Calculated properties

Crystal	Space group	Method	Shortest Mo nearest-neighbour distance [Å]	Distance from Mo to its farthest first-shell neighbor [Å]
WMo<sub>2</sub>Ni<sub>2</sub>	No. 12	PBE	2.596	3.062